First-principles data

DFT-r2SCAN predicts that an O atom (bonded to 4 Zn; 3.01 Å from the defect) at interstitial H (charge -1; as a hydroxyl; nearest metals Zn at 2.2 Å, Zn at 2.3 Å, Zn at 2.3 Å, Zn at 2.4 Å and Zn at 2.5 Å) in amorphous oxide of Ga and Zn in the atomic ratio 1:5 (remark: not checked against measurements; a learned potential made the glass; it may ionize in a larger cell; metals trap two of the electrons, and in HSE06 such forms are almost never as stable as charge +1; without the cell's charged background, about 0.2 eV higher per unit of positive charge; with the core hole its sign may differ) has an O 1s XPS binding energy shift (initial-state approximation) referenced to the mean of all O sites in the defect-free film of 0.07 eV and an initial-state O 1s core-level shift (CLS) from the same atom's binding energy in the pristine structure of 0.67 eV.
DFT-r2SCAN gives an O atom (bonded to 3 Ga; 2.06 Å from the defect) at an O vacancy (charge +2; the missing O was bonded to 3 Ga; nearest metals Ga at 1.8 Å, Ga at 1.9 Å, Ga at 2.6 Å, Ga at 3.2 Å and Ga at 3.3 Å) in amorphous oxide of Ga and Zn in the atomic ratio 5:1 (remark: not checked against measurements; a learned potential made the glass; includes a lasting rearrangement of the glass; without the cell's charged background, about 0.2 eV higher per unit of positive charge; with the core hole its sign may differ) an O 1s XPS binding energy shift (initial-state approximation) referenced to the mean of all O sites in the defect-free film of -0.35 eV and an initial-state O 1s core-level shift (CLS) from the same atom's binding energy in the pristine structure of -0.11 eV.
DFT-r2SCAN predicts that an O atom (bonded to 2 Ga and 1 Zn; 3.49 Å from the defect) at interstitial H (charge -1; as H on metal; nearest metals Zn at 1.7 Å, Zn at 1.8 Å, Ga at 3.0 Å, Ga at 3.1 Å and Ga at 3.1 Å) in amorphous oxide of Ga and Zn in the atomic ratio 1:1 (remark: not checked against measurements; a learned potential made the glass; usually not the lowest form at this charge; without the cell's charged background, about 0.2 eV higher per unit of positive charge; with the core hole its sign may differ) has an O 1s XPS binding energy shift (initial-state approximation) referenced to the mean of all O sites in the defect-free film of -0.56 eV and an initial-state O 1s core-level shift (CLS) from the same atom's binding energy in the pristine structure of -0.04 eV.
DFT-r2SCAN gives an O atom (bonded to 1 In and 3 Zn; 3.13 Å from the defect) at interstitial H (charge -1; as H on metal; nearest metals Zn at 1.8 Å, In at 1.9 Å, Zn at 2.3 Å, Zn at 2.9 Å and In at 3.5 Å) in amorphous oxide of In and Zn in the atomic ratio 2:1 (remark: not checked against measurements; a learned potential made the glass; usually not the lowest form at this charge; without the cell's charged background, about 0.2 eV higher per unit of positive charge; with the core hole its sign may differ) an O 1s XPS binding energy shift (initial-state approximation) referenced to the mean of all O sites in the defect-free film of 0.11 eV and an initial-state O 1s core-level shift (CLS) from the same atom's binding energy in the pristine structure of -0.01 eV.
DFT-r2SCAN predicts that an O atom (bonded to 2 In and 1 Ga; 3.55 Å from the defect) at an O vacancy with one H 4.0 Å away (charge -1; as H on metal; the missing O was bonded to 2 In and 2 Zn; the metals nearest to the vacant site are Ga at 1.6 Å, In at 1.6 Å, Zn at 2.1 Å, Ga at 3.2 Å and Zn at 3.4 Å) in amorphous InGaZnO_x (In/Ga/Zn molar ratio 3/1/1) (remark: not checked against measurements; a learned potential made the glass; it may ionize in a larger cell; metals trap two of the electrons, and in HSE06 such forms are almost never as stable as charge +1; without the cell's charged background, about 0.2 eV higher per unit of positive charge; with the core hole its sign may differ) has an O 1s XPS binding energy shift (initial-state approximation) referenced to the mean of all O sites in the defect-free film of 0.20 eV and an initial-state O 1s core-level shift (CLS) from the same atom's binding energy in the pristine structure of -0.06 eV.
DFT-r2SCAN gives an O atom (bonded to 4 In; to 3 In without the defect; 3.16 Å from the defect) at an O vacancy with one H 2.9 Å away (charge -1; as H on metal; the missing O was bonded to 2 Ga and 1 Zn; the metals nearest to the vacant site are In at 2.1 Å, In at 2.1 Å, Zn at 2.2 Å, Zn at 3.3 Å and Ga at 3.4 Å) in amorphous In-Ga-Zn oxide (In:Ga:Zn = 2:1:2) (remark: not checked against measurements; a learned potential made the glass; it may ionize in a larger cell; metals trap two of the electrons, and in HSE06 such forms are almost never as stable as charge +1; includes a lasting rearrangement of the glass; without the cell's charged background, about 0.2 eV higher per unit of positive charge; with the core hole its sign may differ) an O 1s XPS binding energy shift (initial-state approximation) referenced to the mean of all O sites in the defect-free film of -0.29 eV and an initial-state O 1s core-level shift (CLS) from the same atom's binding energy in the pristine structure of -0.09 eV.
DFT-r2SCAN gives an O atom (bonded to 1 In, 2 Ga and 1 Zn; 3.29 Å from the defect) at an O vacancy (charge +2; the missing O was bonded to 2 In, 1 Ga and 1 Zn; nearest metals In at 2.3 Å, In at 2.5 Å, Ga at 2.5 Å, Zn at 2.5 Å and In at 3.3 Å) in amorphous In-Ga-Zn oxide (In:Ga:Zn = 1:2:1) (remark: not checked against measurements; a learned potential made the glass; without the cell's charged background, about 0.2 eV higher per unit of positive charge; with the core hole its sign may differ) an O 1s XPS binding energy shift (initial-state approximation) referenced to the mean of all O sites in the defect-free film of 0.16 eV and an initial-state O 1s core-level shift (CLS) from the same atom's binding energy in the pristine structure of 0.07 eV.
DFT-r2SCAN predicts that an O atom (bonded to 3 Ga; 2.70 Å from the defect) at an O vacancy holding two H (charge 0; as two H on metals; the missing O was bonded to 3 Ga; nearest metals Ga at 1.9 Å, Ga at 2.0 Å, Ga at 2.1 Å, Ga at 3.7 Å and Ga at 3.9 Å) in amorphous oxide of In and Ga in the atomic ratio 1:5 (remark: not checked against measurements; a learned potential made the glass; with the core hole its sign may differ) has an O 1s XPS binding energy shift (initial-state approximation) referenced to the mean of all O sites in the defect-free film of 0.45 eV and an initial-state O 1s core-level shift (CLS) from the same atom's binding energy in the pristine structure of -0.02 eV.
DFT-r2SCAN predicts that an O atom (bonded to 3 Ga and 1 Zn; to 2 Ga and 1 Zn without the defect; 2.44 Å from the defect) at interstitial H (charge -1; as H on metal; nearest metals Ga at 1.6 Å, Ga at 2.0 Å, Ga at 2.5 Å, Ga at 3.1 Å and Zn at 3.4 Å) in amorphous oxide of Ga and Zn in the atomic ratio 2:1 (remark: not checked against measurements; a learned potential made the glass; usually not the lowest form at this charge; without the cell's charged background, about 0.2 eV higher per unit of positive charge; with the core hole its sign may differ) has an O 1s XPS binding energy shift (initial-state approximation) referenced to the mean of all O sites in the defect-free film of 0.05 eV and an initial-state O 1s core-level shift (CLS) from the same atom's binding energy in the pristine structure of -0.40 eV.
DFT-r2SCAN predicts that an O atom (bonded to 2 Ga and 1 Zn; 2.99 Å from the defect) at interstitial H (charge +1; as a hydroxyl; nearest metals Zn at 2.4 Å, In at 2.5 Å, Zn at 2.6 Å, Ga at 2.8 Å and Zn at 3.5 Å) in amorphous In-Ga-Zn oxide (In:Ga:Zn = 1:3:2) (remark: not checked against measurements; a learned potential made the glass; without the cell's charged background, about 0.2 eV higher per unit of positive charge; with the core hole its sign may differ) has an O 1s XPS binding energy shift (initial-state approximation) referenced to the mean of all O sites in the defect-free film of 0.27 eV and an initial-state O 1s core-level shift (CLS) from the same atom's binding energy in the pristine structure of 0.09 eV.
DFT-r2SCAN gives an O atom (bonded to 2 In, 1 Ga and 1 Zn; 3.85 Å from the defect) at an O vacancy with one H 2.4 Å away (charge -1; as H on metal; the missing O was bonded to 2 Ga and 1 Zn; the metals nearest to the vacant site are Zn at 1.4 Å, Ga at 1.4 Å, Ga at 2.0 Å, Zn at 3.4 Å and Zn at 3.7 Å) in a-InGaZnO4 model prepared by cooling at 3 K/ps (remark: not checked against measurements; a learned potential made the glass; it may ionize in a larger cell; metals trap two of the electrons, and in HSE06 such forms are almost never as stable as charge +1; without the cell's charged background, about 0.2 eV higher per unit of positive charge; with the core hole its sign may differ) an O 1s XPS binding energy shift (initial-state approximation) referenced to the mean of all O sites in the defect-free film of 0.14 eV and an initial-state O 1s core-level shift (CLS) from the same atom's binding energy in the pristine structure of 0.00 eV.
DFT-r2SCAN predicts that an O atom (bonded to 1 In and 2 Ga; 2.55 Å from the defect) at an O vacancy with one H 2.3 Å away (charge -1; as H on metal; the missing O was bonded to 1 In and 3 Ga; the metals nearest to the vacant site are Ga at 1.6 Å, Ga at 1.7 Å, Ga at 2.3 Å, In at 2.7 Å and Ga at 3.3 Å) in amorphous In-Ga oxide (In:Ga = 1:2) (remark: not checked against measurements; a learned potential made the glass; metals trap two of the electrons, and in HSE06 such forms are almost never as stable as charge +1; without the cell's charged background, about 0.2 eV higher per unit of positive charge; with the core hole its sign may differ) has an O 1s XPS binding energy shift (initial-state approximation) referenced to the mean of all O sites in the defect-free film of -0.38 eV and an initial-state O 1s core-level shift (CLS) from the same atom's binding energy in the pristine structure of -0.16 eV.